DFT results

ordered Sn$_{0.5}$Ge$_{0.25}$Si$_{0.25}$O$_{2}$ (space group Cmm2), under uniaxial strain of -3% in the [001] direction / PBE+D3(BJ) / energy relative to the unstrained cell 11.69 meV/atom / uniaxial stress, positive in tension -12.04 GPa
ordered GaP$_{0.2}$As$_{0.8}$ (space group I$\bar{4}$), -0.75% isotropic strain within the (001) plane / GFN1-xTB (tight binding) / energy relative to the unstrained cell 0.750 meV/atom / mean in-plane stress, positive in tension -0.681 GPa
AlGa5Se6, sheet, +1.5% biaxial strain in its plane / GGA-PBE / energy relative to the unstrained cell 3.091 meV/atom / mean in-plane stress, positive in tension 1.198 N/m
Ge$_{2}$SiN$_{4}$ (space group P2$_{1}$/m), under uniaxial strain of +1% in the [100] direction / GGA-PBEsol / energy relative to the unstrained cell 0.723 meV/atom / uniaxial stress, positive in tension 2.266 GPa